DFT results

| crystal | space group | method | result |
|---|---|---|---|
| Na2Fe2OSe2 | #139 | r2SCAN | spacing between the uppermost valence band and the next one of like spin 0.16 eV |
| CeBiSe2F2 | R-3m | r2SCAN | spacing between the uppermost valence band and the next one of like spin 0.75 eV; ΔE to VB top of opposite spin 0.76 eV |
| EuTa2O6 | #62 | r2SCAN | spacing between the uppermost valence band and the next one of like spin 0.00 eV |
| Rb4CeAc3S8 | #166 | r2SCAN+rVV10 | spacing between the uppermost valence band and the next one of like spin 1.94 eV; ΔE to VB top of opposite spin 1.93 eV |
| CaAg2InCl8 | #10 | r2SCAN+rVV10 | spacing between the uppermost valence band and the next one of like spin 0.09 eV |
| Ra2NbVO6 | #139 | r2SCAN+U | spacing between the uppermost valence band and the next one of like spin 0.00 eV |
| K2Ag2NpS4 | #12 | r2SCAN | spacing between the uppermost valence band and the next one of like spin 0.31 eV |
| MnAl2Br2Cl6 | C2/m | r2SCAN+U+rVV10 | spacing between the uppermost valence band and the next one of like spin 0.00 eV |
| FeHCl4 | #11 | r2SCAN+U+rVV10 | spacing between the uppermost valence band and the next one of like spin 0.00 eV |
| BaGeMoO5 | #15 | r2SCAN+U | spacing between the uppermost valence band and the next one of like spin 0.00 eV |
| Ba2NiF6 | I4/mmm | r2SCAN+U | spacing between the uppermost valence band and the next one of like spin 0.00 eV |
| Rb2USCl5 | #107 | r2SCAN+U | spacing between the uppermost valence band and the next one of like spin 0.00 eV |
| ZnMnGa4S8 | #81 | r2SCAN | spacing between the uppermost valence band and the next one of like spin 0.04 eV |
| CaMgVF6 | P-31c | r2SCAN+U | spacing between the uppermost valence band and the next one of like spin 0.00 eV |
| Na4CeAc3S8 | #166 | r2SCAN+rVV10 | spacing between the uppermost valence band and the next one of like spin 1.88 eV; ΔE to VB top of opposite spin 1.87 eV |
| Hg2PaBr4 | #12 | r2SCAN+rVV10 | spacing between the uppermost valence band and the next one of like spin 0.10 eV |
| KCoUN3 | #11 | r2SCAN | spacing between the uppermost valence band and the next one of like spin 0.11 eV |
| CsWF6 | #15 | r2SCAN+U | spacing between the uppermost valence band and the next one of like spin 0.00 eV |
| ZnBeCr4S8 | #216 | r2SCAN | spacing between the uppermost valence band and the next one of like spin 0.00 eV |
| Co4Ta2O9 | P-3c1 | r2SCAN+U | spacing between the uppermost valence band and the next one of like spin 0.00 eV |
| MgFe2Br8 | #12 | r2SCAN+U+rVV10 | spacing between the uppermost valence band and the next one of like spin 0.00 eV |
| Rb2TlNi2F7 | #139 | r2SCAN+U | spacing between the uppermost valence band and the next one of like spin 0.00 eV |
| Na3Rh2NpS6 | C2/m | r2SCAN | spacing between the uppermost valence band and the next one of like spin 0.35 eV |
| Ca2CuFeO3S | #129 | r2SCAN | spacing between the uppermost valence band and the next one of like spin 0.00 eV |